r2SCAN+rVV10 run on tetragonal CuGa₂LiTe₄ [I4̄] finished: modulus of rigidity (G) = 20 GPa, Young's modulus of elasticity = 53 GPa